DFT results

orthorhombic arsenic pentoxide, Mn-on-As substitution, Wyckoff position 4a (0.12, 0.03, 0.28) / r2SCAN with HSE06 band edges / transition level above valence band (0/-1): 2.94 eV / transition level below conduction band (0/-1): 0.83 eV
monoclinic IrO9V3 (No. 15), F-on-O substitution, 8f site, fractional coordinates 0.1, 0.39, 0.91 / r2SCAN with HSE06 band edges (remark: further charges may be stable) / transition level above valence band (+1/0): 0.74 eV / transition level below conduction band (+1/0): 0.92 eV
Ac3Si2S8I (C2/c), S on I's site / r2SCAN+rVV10 with HSE06 band edges / transition level above valence band (+1/-1): 1.43 eV / transition level below conduction band (+1/-1): 2.57 eV
zircon-type yttrium phosphate, C-on-O substitution / HSE (remark: further charges may be stable) / transition level above valence band (+4/+2): 1.43 eV / transition level below conduction band (+4/+2): 6.40 eV / transition level above valence band (+2/0): 2.21 eV / transition level below conduction band (+2/0): 5.61 eV / transition level above valence band (0/-1): 4.14 eV / transition level below conduction band (0/-1): 3.69 eV